Relaxed structures from a DFT study of an adlayer of chd on Ir(100)

They can include metastable forms and reference structures, such as a clean host or a free molecule. Learned potentials proposed many of the starting structures, and made any amorphous part.

A slab (C30H40Ir80), relaxed in rev-vdW-DF2 with the first 48 atoms held:
150
Lattice="10.9144 0 0 0 10.9144 0 0 0 27.5" pbc="T T F"
Ir 0 0 6
Ir 2.729 0 6
Ir 5.457 0 6
Ir 8.186 0 6
Ir 0 2.729 6
Ir 2.729 2.729 6
Ir 5.457 2.729 6
Ir 8.186 2.729 6
Ir 0 5.457 6
Ir 2.729 5.457 6
Ir 5.457 5.457 6
Ir 8.186 5.457 6
Ir 0 8.186 6
Ir 2.729 8.186 6
Ir 5.457 8.186 6
Ir 8.186 8.186 6
Ir 1.364 1.364 7.929
Ir 4.093 1.364 7.929
Ir 6.822 1.364 7.929
Ir 9.55 1.364 7.929
Ir 1.364 4.093 7.929
Ir 4.093 4.093 7.929
Ir 6.822 4.093 7.929
Ir 9.55 4.093 7.929
Ir 1.364 6.822 7.929
Ir 4.093 6.822 7.929
Ir 6.822 6.822 7.929
Ir 9.55 6.822 7.929
Ir 1.364 9.55 7.929
Ir 4.093 9.55 7.929
Ir 6.822 9.55 7.929
Ir 9.55 9.55 7.929
Ir 0 0 9.859
Ir 2.729 0 9.859
Ir 5.457 0 9.859
Ir 8.186 0 9.859
Ir 0 2.729 9.859
Ir 2.729 2.729 9.859
Ir 5.457 2.729 9.859
Ir 8.186 2.729 9.859
Ir 0 5.457 9.859
Ir 2.729 5.457 9.859
Ir 5.457 5.457 9.859
Ir 8.186 5.457 9.859
Ir 0 8.186 9.859
Ir 2.729 8.186 9.859
Ir 5.457 8.186 9.859
Ir 8.186 8.186 9.859
Ir 9.54 1.347 11.829
Ir 1.352 1.382 11.8
Ir 4.112 1.391 11.815
Ir 6.823 1.362 11.828
Ir 1.359 4.096 11.823
Ir 4.087 4.109 11.83
Ir 6.826 4.09 11.808
Ir 9.557 4.088 11.82
Ir 1.367 6.816 11.824
Ir 4.076 6.804 11.839
Ir 6.825 6.817 11.823
Ir 9.562 6.819 11.823
Ir 6.821 9.543 11.814
Ir 1.361 9.562 11.804
Ir 4.092 9.553 11.781
Ir 9.553 9.557 11.828
Ir 2.766 0.012 13.639
Ir 2.718 2.734 13.611
Ir 8.192 2.737 13.628
Ir 8.2 5.447 13.625
Ir 0.004 8.215 13.636
Ir 0.04 0.033 13.693
Ir 10.892 2.701 13.687
Ir 2.672 5.434 13.75
Ir 5.481 5.446 13.66
Ir 10.913 5.455 13.694
Ir 2.764 8.207 13.735
Ir 5.418 8.199 13.654
Ir 8.199 8.17 13.671
Ir 5.458 10.889 13.721
Ir 8.157 10.879 13.701
Ir 5.484 2.789 13.769
H 5.75 1.344 14.77
H 1.36 8.374 14.816
C 4.16 8.845 15.223
C 4.065 10.301 15.191
H 1.662 0.783 15.604
C 0.561 0.732 15.698
C 0.011 2.125 15.741
C 5.53 5.011 15.723
C 0.503 5.829 15.749
H 0.234 6.91 15.69
C 8.019 8.655 15.709
C 8.195 10.145 15.703
H 4.155 3.365 15.793
C 5.242 3.554 15.805
C 1.989 5.673 15.839
H 6.946 8.434 15.842
H 9.267 10.355 15.846
H 7.669 5.024 15.896
H 8.854 1.615 16.038
H 2.445 6.659 16.02
H 0.742 2.84 16.146
H 4.677 5.612 16.059
C 3.793 0.107 16.432
H 3.792 1.197 16.393
C 6.787 5.441 16.442
H 6.87 6.53 16.403
C 9.636 2.211 16.534
H 9.263 3.24 16.574
H 2.239 3.653 16.617
H 4.256 7.176 16.624
C 4.329 8.269 16.613
H 9.521 5.241 16.672
H 7.044 0.795 16.826
C 10.598 5.259 16.828
H 0.675 9.765 16.825
C 0.248 10.771 16.839
C 2.426 4.694 16.927
H 8.8 7.005 16.932
C 8.761 8.097 16.911
H 5.353 8.529 16.942
H 9.802 8.455 16.916
C 7.453 10.703 16.863
C 5.832 2.853 16.959
H 5.575 1.801 17.081
H 3.499 4.773 17.127
H 2.33 8.532 17.447
C 3.365 8.89 17.631
C 3.412 10.383 17.56
C 10.49 0.305 17.919
C 6.503 3.475 17.945
C 6.838 4.932 17.887
C 9.873 1.67 17.954
C 0.201 4.93 18.024
C 7.391 9.981 17.998
C 1.679 4.947 18.246
C 8.004 8.613 18.167
H 7.836 5.123 18.322
H 3.103 0.05 18.433
H 7.2 7.894 18.425
H 8.921 1.643 18.511
H 10.534 2.365 18.508
H 6.13 5.507 18.52
H 3.625 8.54 18.646
H 1.995 5.918 18.678
H 6.795 2.909 18.836
H 10.379 10.574 18.796
H 10.453 4.654 18.851
H 6.879 10.401 18.872
H 1.975 4.18 18.983
H 8.678 8.612 19.044

A slab (C30H40Ir80), relaxed in rev-vdW-DF2 with the first 48 atoms held:
150
Lattice="10.9144 0 0 0 10.9144 0 0 0 27.5" pbc="T T F"
Ir 0 0 6
Ir 2.729 0 6
Ir 5.457 0 6
Ir 8.186 0 6
Ir 0 2.729 6
Ir 2.729 2.729 6
Ir 5.457 2.729 6
Ir 8.186 2.729 6
Ir 0 5.457 6
Ir 2.729 5.457 6
Ir 5.457 5.457 6
Ir 8.186 5.457 6
Ir 0 8.186 6
Ir 2.729 8.186 6
Ir 5.457 8.186 6
Ir 8.186 8.186 6
Ir 1.364 1.364 7.929
Ir 4.093 1.364 7.929
Ir 6.822 1.364 7.929
Ir 9.55 1.364 7.929
Ir 1.364 4.093 7.929
Ir 4.093 4.093 7.929
Ir 6.822 4.093 7.929
Ir 9.55 4.093 7.929
Ir 1.364 6.822 7.929
Ir 4.093 6.822 7.929
Ir 6.822 6.822 7.929
Ir 9.55 6.822 7.929
Ir 1.364 9.55 7.929
Ir 4.093 9.55 7.929
Ir 6.822 9.55 7.929
Ir 9.55 9.55 7.929
Ir 0 0 9.859
Ir 2.729 0 9.859
Ir 5.457 0 9.859
Ir 8.186 0 9.859
Ir 0 2.729 9.859
Ir 2.729 2.729 9.859
Ir 5.457 2.729 9.859
Ir 8.186 2.729 9.859
Ir 0 5.457 9.859
Ir 2.729 5.457 9.859
Ir 5.457 5.457 9.859
Ir 8.186 5.457 9.859
Ir 0 8.186 9.859
Ir 2.729 8.186 9.859
Ir 5.457 8.186 9.859
Ir 8.186 8.186 9.859
Ir 6.805 1.349 11.841
Ir 1.35 1.377 11.81
Ir 4.101 1.389 11.817
Ir 9.537 1.35 11.833
Ir 1.355 4.099 11.829
Ir 4.081 4.111 11.835
Ir 6.823 4.087 11.806
Ir 9.554 4.084 11.825
Ir 1.373 6.832 11.835
Ir 4.075 6.809 11.832
Ir 6.836 6.819 11.805
Ir 9.566 6.815 11.816
Ir 4.1 9.547 11.799
Ir 6.826 9.546 11.811
Ir 1.366 9.56 11.831
Ir 9.56 9.558 11.835
Ir 2.747 0.025 13.644
Ir 2.712 2.732 13.616
Ir 8.167 2.733 13.631
Ir 8.196 5.45 13.624
Ir 0.007 8.207 13.638
Ir 5.475 8.158 13.59
Ir 0.03 0.029 13.714
Ir 5.466 0.004 13.674
Ir 10.876 2.706 13.697
Ir 5.464 2.765 13.718
Ir 2.674 5.462 13.738
Ir 5.476 5.453 13.657
Ir 10.912 5.468 13.683
Ir 2.798 8.22 13.711
Ir 8.208 8.164 13.682
Ir 8.148 10.882 13.696
H 4.826 10.367 15.336
C 3.619 10.43 15.474
H 0.321 7.087 15.614
H 1.513 0.774 15.696
H 4.071 3.358 15.696
C 5.163 3.527 15.744
C 5.472 4.989 15.711
C 0.51 5.973 15.693
C 7.91 8.678 15.704
C 3.184 8.994 15.678
C 8.098 10.165 15.691
C 0.418 0.754 15.756
C 10.823 2.161 15.758
C 1.984 5.727 15.809
H 6.822 8.462 15.772
H 7.61 4.928 15.906
H 9.166 10.368 15.873
H 8.722 1.742 16.012
H 2.495 6.672 16.02
H 2.134 9.04 16.029
H 4.641 5.611 16.07
H 0.652 2.859 16.17
C 6.738 5.365 16.448
H 6.851 6.452 16.427
C 9.52 2.314 16.518
H 9.197 3.362 16.534
H 2.116 3.68 16.546
H 3.374 1.406 16.642
H 9.485 5.48 16.579
H 5.094 8.562 16.598
C 3.473 0.32 16.713
H 6.965 0.871 16.731
C 10.558 5.448 16.758
C 4.025 8.398 16.81
C 7.321 10.763 16.805
C 5.7 2.796 16.9
C 2.349 4.703 16.882
H 0.459 9.817 16.95
C 0.047 10.83 16.911
H 5.407 1.752 16.997
H 8.605 7.053 17.019
H 3.892 7.316 16.958
C 8.565 8.143 16.968
H 9.603 8.502 17.038
H 3.423 4.723 17.095
C 6.362 3.385 17.915
C 6.753 4.829 17.885
C 0.124 5.051 17.949
C 7.172 10.063 17.945
C 3.471 10.625 17.915
C 10.28 0.408 17.964
C 9.694 1.787 17.953
C 3.635 9.143 18.105
C 1.597 4.97 18.195
C 7.723 8.677 18.158
H 7.756 4.971 18.33
H 6.878 7.98 18.343
H 8.722 1.791 18.473
H 10.35 2.476 18.521
H 6.065 5.423 18.523
H 2.683 8.73 18.497
H 1.965 5.909 18.657
H 3.334 0.316 18.818
H 6.608 2.799 18.806
H 10.348 4.777 18.753
H 6.637 10.519 18.787
H 1.83 4.169 18.918
H 4.385 8.952 18.895
H 10.14 10.706 18.858
H 8.322 8.652 19.087

A slab (C30H40Ir80), relaxed in rev-vdW-DF2 with the first 48 atoms held:
150
Lattice="10.9144 0 0 0 10.9144 0 0 0 27.5" pbc="T T F"
Ir 0 0 6
Ir 2.729 0 6
Ir 5.457 0 6
Ir 8.186 0 6
Ir 0 2.729 6
Ir 2.729 2.729 6
Ir 5.457 2.729 6
Ir 8.186 2.729 6
Ir 0 5.457 6
Ir 2.729 5.457 6
Ir 5.457 5.457 6
Ir 8.186 5.457 6
Ir 0 8.186 6
Ir 2.729 8.186 6
Ir 5.457 8.186 6
Ir 8.186 8.186 6
Ir 1.364 1.364 7.929
Ir 4.093 1.364 7.929
Ir 6.822 1.364 7.929
Ir 9.55 1.364 7.929
Ir 1.364 4.093 7.929
Ir 4.093 4.093 7.929
Ir 6.822 4.093 7.929
Ir 9.55 4.093 7.929
Ir 1.364 6.822 7.929
Ir 4.093 6.822 7.929
Ir 6.822 6.822 7.929
Ir 9.55 6.822 7.929
Ir 1.364 9.55 7.929
Ir 4.093 9.55 7.929
Ir 6.822 9.55 7.929
Ir 9.55 9.55 7.929
Ir 0 0 9.859
Ir 2.729 0 9.859
Ir 5.457 0 9.859
Ir 8.186 0 9.859
Ir 0 2.729 9.859
Ir 2.729 2.729 9.859
Ir 5.457 2.729 9.859
Ir 8.186 2.729 9.859
Ir 0 5.457 9.859
Ir 2.729 5.457 9.859
Ir 5.457 5.457 9.859
Ir 8.186 5.457 9.859
Ir 0 8.186 9.859
Ir 2.729 8.186 9.859
Ir 5.457 8.186 9.859
Ir 8.186 8.186 9.859
Ir 9.571 1.343 11.822
Ir 1.354 1.353 11.814
Ir 4.098 1.365 11.789
Ir 6.845 1.367 11.804
Ir 1.343 4.106 11.833
Ir 4.096 4.122 11.808
Ir 6.839 4.1 11.809
Ir 1.367 6.826 11.811
Ir 4.093 6.834 11.838
Ir 6.798 6.818 11.786
Ir 9.584 6.805 11.81
Ir 1.358 9.579 11.838
Ir 4.075 9.552 11.844
Ir 6.803 9.551 11.799
Ir 9.566 9.563 11.815
Ir 9.578 4.11 11.853
Ir 5.471 0.019 13.606
Ir 0.074 2.686 13.642
Ir 5.465 2.732 13.587
Ir 2.768 2.765 13.622
Ir 2.733 5.48 13.627
Ir 8.163 5.491 13.64
Ir 10.874 8.132 13.619
Ir 8.156 8.16 13.578
Ir 2.778 0.095 13.716
Ir 8.122 2.727 13.711
Ir 5.474 5.465 13.693
Ir 2.665 8.19 13.703
Ir 5.445 8.205 13.725
Ir 8.153 10.883 13.669
Ir 10.86 5.353 14.027
Ir 0.042 10.883 14.014
C 9.541 2.275 15.35
H 10.693 8.615 15.394
H 10.412 2.976 15.508
C 7.581 7.633 15.528
C 9.851 0.854 15.602
C 7.542 6.136 15.591
C 2.02 8.895 15.615
C 8.587 0.053 15.736
C 2.774 2.394 15.7
C 6.185 5.513 15.73
H 0.768 6.983 15.737
C 6.258 8.288 15.749
C 0.601 9.444 15.655
H 2.686 9.758 15.683
C 2.925 0.915 15.764
H 1.714 2.655 15.833
C 8.303 2.879 15.803
H 5.059 0.77 15.881
H 1.801 4.858 15.918
H 6.385 9.364 15.9
H 6.271 4.444 15.958
H 8.79 9.921 15.984
H 8.377 3.935 16.062
C 0.724 4.905 16.12
C 0.12 6.185 16.074
H 2.019 0.484 16.216
H 8.371 8.066 16.158
H 6.329 2.268 16.296
H 8.321 5.731 16.258
H 4.221 6.166 16.364
C 4.18 0.479 16.5
H 10.536 0.812 16.471
H 3.609 4.286 16.459
C 3.604 3.207 16.607
H 3.521 7.856 16.631
H 4.235 10.301 16.611
C 7.349 2.111 16.684
C 5.254 6.193 16.74
C 7.664 0.62 16.809
C 2.474 8.06 16.816
H 6.741 0.03 16.885
H 1.993 7.084 16.921
C 5.686 7.629 17.003
H 9.611 7.512 17.146
C 0.191 9.703 17.069
H 10.119 3.746 17.188
C 10.201 6.603 17.212
C 0.263 4.021 17.277
H 10.09 10.042 17.261
H 0.848 3.095 17.364
H 4.91 8.232 17.491
H 7.357 2.579 17.687
C 4.241 2.671 17.663
H 5.267 5.615 17.685
H 6.526 7.613 17.73
H 8.199 0.456 17.769
C 4.293 1.185 17.86
C 2.289 8.826 18.13
C 0.953 9.483 18.159
H 3.093 9.571 18.28
H 5.227 0.89 18.368
H 4.759 3.318 18.377
C 10.398 6.049 18.424
H 3.471 0.855 18.527
C 0.351 4.837 18.574
H 1.399 5.126 18.793
H 2.375 8.132 18.987
H 0.53 9.743 19.136
H 9.945 6.501 19.311
H 0.021 4.214 19.421

A slab (C36H48Ir80), relaxed in rev-vdW-DF2 with the first 48 atoms held:
164
Lattice="10.9144 0 0 0 10.9144 0 0 0 27.5" pbc="T T F"
Ir 0 0 6
Ir 2.729 0 6
Ir 5.457 0 6
Ir 8.186 0 6
Ir 0 2.729 6
Ir 2.729 2.729 6
Ir 5.457 2.729 6
Ir 8.186 2.729 6
Ir 0 5.457 6
Ir 2.729 5.457 6
Ir 5.457 5.457 6
Ir 8.186 5.457 6
Ir 0 8.186 6
Ir 2.729 8.186 6
Ir 5.457 8.186 6
Ir 8.186 8.186 6
Ir 1.364 1.364 7.929
Ir 4.093 1.364 7.929
Ir 6.822 1.364 7.929
Ir 9.55 1.364 7.929
Ir 1.364 4.093 7.929
Ir 4.093 4.093 7.929
Ir 6.822 4.093 7.929
Ir 9.55 4.093 7.929
Ir 1.364 6.822 7.929
Ir 4.093 6.822 7.929
Ir 6.822 6.822 7.929
Ir 9.55 6.822 7.929
Ir 1.364 9.55 7.929
Ir 4.093 9.55 7.929
Ir 6.822 9.55 7.929
Ir 9.55 9.55 7.929
Ir 0 0 9.859
Ir 2.729 0 9.859
Ir 5.457 0 9.859
Ir 8.186 0 9.859
Ir 0 2.729 9.859
Ir 2.729 2.729 9.859
Ir 5.457 2.729 9.859
Ir 8.186 2.729 9.859
Ir 0 5.457 9.859
Ir 2.729 5.457 9.859
Ir 5.457 5.457 9.859
Ir 8.186 5.457 9.859
Ir 0 8.186 9.859
Ir 2.729 8.186 9.859
Ir 5.457 8.186 9.859
Ir 8.186 8.186 9.859
Ir 4.107 1.361 11.825
Ir 6.82 1.362 11.775
Ir 9.569 1.364 11.818
Ir 1.363 4.087 11.848
Ir 4.086 4.09 11.823
Ir 6.816 4.108 11.778
Ir 9.559 4.096 11.809
Ir 4.085 6.81 11.81
Ir 6.824 6.825 11.783
Ir 9.582 6.825 11.839
Ir 4.079 9.55 11.821
Ir 6.81 9.553 11.783
Ir 9.568 9.55 11.818
Ir 1.365 1.357 11.857
Ir 1.354 6.82 11.867
Ir 1.367 9.541 11.86
Ir 8.217 0.082 13.604
Ir 5.442 2.678 13.633
Ir 8.204 5.546 13.604
Ir 5.458 8.14 13.589
Ir 8.14 8.248 13.65
Ir 0.003 2.735 13.705
Ir 2.778 2.704 13.686
Ir 8.148 2.785 13.653
Ir 2.721 5.446 13.704
Ir 5.476 5.417 13.717
Ir 10.869 5.412 13.737
Ir 2.787 8.153 13.697
Ir 5.496 10.813 13.729
Ir 2.74 10.909 13.708
Ir 10.878 10.893 13.712
Ir 0.025 8.204 13.78
H 7.527 0.351 15.324
H 5.911 2.732 15.319
C 6.98 3.366 15.35
H 7.547 5.495 15.421
C 6.594 4.832 15.456
C 7.659 9.126 15.525
C 6.761 10.353 15.456
H 4.261 0.448 15.581
H 9.083 4.658 15.573
H 4.208 5.835 15.611
C 3.166 0.653 15.693
C 2.978 2.133 15.702
H 9.597 2.579 15.706
C 10.17 4.628 15.671
C 3.112 6.037 15.692
C 2.943 7.525 15.7
C 10.518 3.191 15.78
C 10.797 10.322 15.764
H 9.753 8.434 15.936
C 10.775 8.816 15.885
H 8.606 9.54 15.874
H 0.91 10.674 15.95
H 1.945 2.365 15.984
H 1.909 7.738 15.963
H 6.469 7.475 16.077
H 4.901 7.736 16.438
H 0.668 5.951 16.533
C 7.286 8.05 16.516
H 9.454 0.981 16.641
H 7.743 1.712 16.595
H 4.917 2.374 16.603
C 7.473 2.765 16.618
H 8.129 7.345 16.601
H 3.887 3.793 16.715
C 3.908 8.088 16.719
H 3.986 9.175 16.716
C 9.925 0.017 16.815
C 3.887 2.709 16.761
C 10.589 5.562 16.773
H 9.91 6.426 16.761
C 6.189 10.709 16.773
H 5.71 0.766 16.876
C 6.094 5.163 16.874
C 2.768 0.122 17.02
C 0.251 2.768 17.032
C 2.665 5.489 17.004
H 5.759 6.194 16.971
H 0.571 1.732 17.135
H 2.166 4.525 17.076
H 5.223 4.546 17.09
H 2.43 10.017 17.108
C 0.456 8.492 17.267
H 1.409 8.992 17.405
H 0.648 7.44 17.471
C 7.617 3.439 17.775
C 7.139 4.845 17.94
H 7.975 5.567 17.894
C 6.913 8.587 17.903
C 6.252 9.921 17.863
C 9.786 10.342 18.016
C 2.908 0.846 18.148
C 0.237 3.532 18.144
C 2.914 6.196 18.124
C 3.546 7.558 18.133
C 3.462 2.237 18.167
C 10.652 4.937 18.174
H 6.273 7.855 18.425
C 10.424 9.03 18.361
H 7.808 8.667 18.544
H 2.718 2.931 18.595
H 8.074 2.927 18.627
H 2.861 8.264 18.643
H 9.646 8.272 18.577
H 9.669 4.962 18.675
H 4.333 2.285 18.849
H 0.394 5.561 18.808
H 4.441 7.545 18.779
H 5.793 10.286 18.788
H 9.173 10.83 18.782
H 6.692 4.974 18.943
H 2.627 0.394 19.107
H 0.563 3.087 19.091
H 2.632 5.777 19.097
H 0.077 9.126 19.308

A slab (C36H48Ir80), relaxed in rev-vdW-DF2 with the first 48 atoms held:
164
Lattice="10.9144 0 0 0 10.9144 0 0 0 27.5" pbc="T T F"
Ir 0 0 6
Ir 2.729 0 6
Ir 5.457 0 6
Ir 8.186 0 6
Ir 0 2.729 6
Ir 2.729 2.729 6
Ir 5.457 2.729 6
Ir 8.186 2.729 6
Ir 0 5.457 6
Ir 2.729 5.457 6
Ir 5.457 5.457 6
Ir 8.186 5.457 6
Ir 0 8.186 6
Ir 2.729 8.186 6
Ir 5.457 8.186 6
Ir 8.186 8.186 6
Ir 1.364 1.364 7.929
Ir 4.093 1.364 7.929
Ir 6.822 1.364 7.929
Ir 9.55 1.364 7.929
Ir 1.364 4.093 7.929
Ir 4.093 4.093 7.929
Ir 6.822 4.093 7.929
Ir 9.55 4.093 7.929
Ir 1.364 6.822 7.929
Ir 4.093 6.822 7.929
Ir 6.822 6.822 7.929
Ir 9.55 6.822 7.929
Ir 1.364 9.55 7.929
Ir 4.093 9.55 7.929
Ir 6.822 9.55 7.929
Ir 9.55 9.55 7.929
Ir 0 0 9.859
Ir 2.729 0 9.859
Ir 5.457 0 9.859
Ir 8.186 0 9.859
Ir 0 2.729 9.859
Ir 2.729 2.729 9.859
Ir 5.457 2.729 9.859
Ir 8.186 2.729 9.859
Ir 0 5.457 9.859
Ir 2.729 5.457 9.859
Ir 5.457 5.457 9.859
Ir 8.186 5.457 9.859
Ir 0 8.186 9.859
Ir 2.729 8.186 9.859
Ir 5.457 8.186 9.859
Ir 8.186 8.186 9.859
Ir 1.359 1.352 11.782
Ir 4.098 1.372 11.774
Ir 6.838 1.365 11.823
Ir 9.547 1.367 11.836
Ir 1.367 4.074 11.784
Ir 4.099 4.12 11.794
Ir 6.822 4.101 11.813
Ir 9.535 4.094 11.84
Ir 1.35 6.806 11.799
Ir 6.814 6.821 11.84
Ir 9.523 6.805 11.844
Ir 4.067 6.851 11.797
Ir 1.388 9.513 11.818
Ir 4.095 9.549 11.817
Ir 6.822 9.539 11.808
Ir 9.554 9.555 11.817
Ir 0.084 2.691 13.649
Ir 2.71 2.803 13.613
Ir 10.872 8.112 13.616
Ir 5.474 0.024 13.706
Ir 2.782 0.098 13.665
Ir 5.453 2.69 13.712
Ir 8.211 2.752 13.703
Ir 0.037 5.39 13.683
Ir 2.721 5.522 13.672
Ir 5.411 5.481 13.715
Ir 5.45 8.15 13.736
Ir 8.21 8.221 13.703
Ir 0.041 10.881 13.673
Ir 8.163 10.903 13.671
Ir 8.089 5.448 13.752
Ir 2.602 8.317 13.894
H 5.562 4.102 14.766
H 5.751 9.537 14.776
C 4.137 0.623 15.197
C 4.02 6.032 15.22
C 4.344 2.062 15.426
H 3.303 2.623 15.415
C 4.364 7.457 15.401
H 0.355 8.123 15.449
H 3.359 8.086 15.481
H 1.787 0.008 15.559
H 6.944 3.01 15.627
C 1.278 8.839 15.565
H 9.828 9.083 15.633
C 0.851 10.295 15.58
C 0.401 3.084 15.732
C 7.993 3.364 15.727
C 0.002 4.504 15.652
H 9.847 4.469 15.738
C 8.752 8.997 15.677
C 8.24 10.384 15.74
C 7.894 4.87 15.849
H 9.068 0.181 15.89
H 10.423 2.446 15.878
H 8.824 5.386 16.117
H 3.681 9.702 16.157
H 3.282 4.31 16.312
H 1.573 5.761 16.347
H 7.546 7.406 16.338
C 3.734 5.29 16.441
C 3.927 10.726 16.377
H 6.609 0.627 16.648
H 6.029 7.427 16.604
C 0.577 5.449 16.668
H 10.861 6.349 16.703
C 5.013 7.78 16.749
H 1.843 1.756 16.803
H 5.996 2.188 16.788
C 4.92 2.39 16.813
C 1.343 2.726 16.814
C 8.347 8.016 16.75
C 7.208 10.645 16.751
C 0.189 10.742 16.834
H 10.731 0.849 16.856
H 8.879 1.678 16.919
H 6.047 4.61 16.948
H 9.172 7.305 16.918
H 5.128 8.853 16.901
C 8.507 2.702 16.957
H 4.833 3.456 17.01
H 2.026 7.348 16.988
C 1.713 8.392 16.982
C 6.998 5.127 17.053
H 6.762 6.17 17.225
H 2.579 8.997 17.265
C 3.946 0.241 17.653
C 3.871 5.765 17.697
C 1.386 3.478 17.933
C 7.09 9.889 17.855
C 4.347 1.623 18.012
C 0.688 4.798 18.048
C 4.451 7.099 18.002
H 10.776 7.885 18.045
C 0.103 10.02 17.964
C 0.666 8.643 18.073
C 7.898 8.648 18.075
C 8.369 3.289 18.159
C 7.722 4.63 18.326
H 3.5 2.162 18.467
H 10.598 4.654 18.488
H 3.56 5.133 18.536
H 3.707 7.731 18.522
H 3.691 10.461 18.462
H 8.478 5.383 18.636
H 6.38 10.185 18.634
H 1.234 5.467 18.738
H 5.272 6.985 18.737
H 7.318 7.909 18.657
H 8.775 8.884 18.705
H 5.123 1.596 18.802
H 1.927 3.114 18.811
H 10.531 10.463 18.84
H 8.702 2.759 19.058
H 1.151 8.506 19.057
H 6.995 4.593 19.16

A slab (C36H48Ir80), relaxed in rev-vdW-DF2 with the first 48 atoms held:
164
Lattice="10.9144 0 0 0 10.9144 0 0 0 27.5" pbc="T T F"
Ir 0 0 6
Ir 2.729 0 6
Ir 5.457 0 6
Ir 8.186 0 6
Ir 0 2.729 6
Ir 2.729 2.729 6
Ir 5.457 2.729 6
Ir 8.186 2.729 6
Ir 0 5.457 6
Ir 2.729 5.457 6
Ir 5.457 5.457 6
Ir 8.186 5.457 6
Ir 0 8.186 6
Ir 2.729 8.186 6
Ir 5.457 8.186 6
Ir 8.186 8.186 6
Ir 1.364 1.364 7.929
Ir 4.093 1.364 7.929
Ir 6.822 1.364 7.929
Ir 9.55 1.364 7.929
Ir 1.364 4.093 7.929
Ir 4.093 4.093 7.929
Ir 6.822 4.093 7.929
Ir 9.55 4.093 7.929
Ir 1.364 6.822 7.929
Ir 4.093 6.822 7.929
Ir 6.822 6.822 7.929
Ir 9.55 6.822 7.929
Ir 1.364 9.55 7.929
Ir 4.093 9.55 7.929
Ir 6.822 9.55 7.929
Ir 9.55 9.55 7.929
Ir 0 0 9.859
Ir 2.729 0 9.859
Ir 5.457 0 9.859
Ir 8.186 0 9.859
Ir 0 2.729 9.859
Ir 2.729 2.729 9.859
Ir 5.457 2.729 9.859
Ir 8.186 2.729 9.859
Ir 0 5.457 9.859
Ir 2.729 5.457 9.859
Ir 5.457 5.457 9.859
Ir 8.186 5.457 9.859
Ir 0 8.186 9.859
Ir 2.729 8.186 9.859
Ir 5.457 8.186 9.859
Ir 8.186 8.186 9.859
Ir 1.347 1.367 11.791
Ir 4.092 1.37 11.765
Ir 6.825 1.358 11.806
Ir 9.543 1.365 11.829
Ir 1.38 4.09 11.802
Ir 4.106 4.128 11.809
Ir 6.801 4.108 11.809
Ir 9.542 4.084 11.809
Ir 1.382 6.806 11.816
Ir 4.098 6.834 11.812
Ir 6.797 6.819 11.838
Ir 9.543 6.818 11.801
Ir 1.384 9.513 11.818
Ir 4.093 9.528 11.825
Ir 6.806 9.53 11.81
Ir 9.549 9.566 11.806
Ir 2.761 0.083 13.63
Ir 2.683 2.8 13.63
Ir 8.226 5.496 13.621
Ir 10.862 8.126 13.602
Ir 5.457 0.004 13.715
Ir 0.038 2.725 13.662
Ir 5.415 2.654 13.684
Ir 8.165 2.766 13.668
Ir 0.012 5.403 13.674
Ir 2.793 5.516 13.704
Ir 8.207 8.231 13.685
Ir 0.025 10.892 13.664
Ir 8.146 10.911 13.664
Ir 5.456 8.112 13.776
Ir 2.582 8.311 13.911
Ir 5.587 5.395 14.107
H 5.09 3.982 14.825
H 5.721 9.526 14.793
C 4.079 0.604 15.178
C 3.995 6.043 15.321
C 4.239 2.046 15.387
H 3.166 2.596 15.392
H 0.316 8.159 15.447
H 6.628 2.73 15.494
H 7.973 5.547 15.501
C 4.346 7.47 15.454
H 3.329 8.106 15.487
H 1.732 0.039 15.583
C 7.533 3.369 15.613
C 1.237 8.869 15.579
C 0.805 10.326 15.581
C 0.102 3.247 15.739
C 10.631 4.684 15.688
C 7.072 4.82 15.696
C 8.689 8.975 15.67
H 9.768 9.053 15.663
C 8.184 10.368 15.732
H 9.554 4.749 15.833
H 9.018 0.152 15.91
H 10.125 2.621 15.917
H 3.618 9.705 16.16
H 1.425 5.811 16.263
H 7.433 7.402 16.326
H 3.125 4.388 16.432
C 3.839 10.736 16.37
H 6.53 0.6 16.636
C 3.611 5.355 16.551
C 0.423 5.6 16.649
H 8.513 1.765 16.735
H 10.796 6.552 16.685
H 5.97 7.563 16.73
C 8.259 7.989 16.732
C 7.146 10.628 16.74
H 10.619 0.878 16.803
H 1.551 1.903 16.759
H 5.811 2.137 16.846
C 4.751 2.404 16.793
C 8.221 2.813 16.8
C 1.07 2.883 16.796
C 4.928 7.849 16.822
C 0.104 10.779 16.814
H 4.711 3.481 16.939
H 9.07 7.262 16.884
H 1.954 7.386 17.025
C 1.652 8.434 17.003
H 4.987 8.927 16.954
C 6.764 5.148 17.169
H 6.454 6.176 17.302
H 2.521 9.031 17.288
H 5.915 4.534 17.48
C 3.772 0.282 17.634
C 3.746 5.852 17.797
C 7.034 9.875 17.848
C 1.186 3.629 17.914
C 4.081 1.693 17.971
C 8.402 3.458 17.965
C 0.575 4.988 18.042
H 8.721 5.59 18.03
C 0.021 10.077 17.955
C 7.906 4.852 18.146
C 4.351 7.18 18.079
H 10.716 7.945 18.082
C 7.841 8.631 18.065
C 0.602 8.708 18.089
H 3.172 2.215 18.302
H 3.492 10.516 18.447
H 10.523 4.931 18.57
H 3.41 5.249 18.648
H 3.612 7.828 18.587
H 6.318 10.17 18.624
H 1.215 5.638 18.664
H 7.267 7.901 18.665
H 8.733 8.865 18.672
H 4.772 1.738 18.834
H 8.901 2.948 18.795
H 1.748 3.248 18.771
H 5.165 7.068 18.822
H 10.427 10.519 18.818
H 1.089 8.596 19.076
H 7.527 4.995 19.175
